Calculated properties

Formula  Symmetry  System  measured  Method  Remark  Result
NiAs-type PdSb  -  (10-10) face  -  r2SCAN meta-GGA  -  specific surface energy 0.74 J/m²
BaAg5  P6/mmm  -  -  DFT (PBEsol)  -  magnetic moment 0.00 μB/atom
MgCd2Se2S  Cmc2_1  -  -  HSEsol  -  mean atomic volume 26.0 Å3/atom
HfTiC  C2/m  -  -  DFT (PBEsol)  -  magnetic moment 0.00 μB/atom
Ca3PdCu  P21/m  (100) surface  -  r2SCAN meta-GGA  -  E_vac − EF 2.91 eV
YSBr  Pmmn  -  -  optB86b-vdW  -  formation enthalpy -2.10 eV atom⁻¹
Ti2SnO6  P42/mnm  -  -  G0W0 with the Bethe-Salpeter equation (from r2SCAN)  -  calculated optical energy gap from BSE on top of G0W0 3.07 eV; lowest zero-momentum exciton energy EX (G0W0/BSE) 3.07 eV; calculated binding energy of the exciton associated with the optical gap 0.31 eV
NiSn15Te16  R3m  -  -  r2SCAN+rVV10  the magnetic order is undecided  magnetic moment 0.00 μB/atom
Zr4MoNi  F-43m  -  -  r2SCAN meta-GGA  -  magnetic moment 0.00 μB/atom
Hf2ZrN4  Cmcm  -  -  HSE06 hybrid DFT  -  calculated minimum vertical gap between the valence and conduction bands 0.97 eV; bandgap calculated with spin–orbit coupling (SOC) 0.71 eV
Gd2W3O12  Pbcn  (100) face  -  r2SCAN meta-GGA  -  adsorption energy of atomic hydrogen on a surface anion 1.24 eV
Ni2B  I4/mcm  -  formation enthalpy = -63.8 kJ/mol (tetragonal, 298 K)  DFT (PBEsol)  -  formation enthalpy -0.35 eV atom⁻¹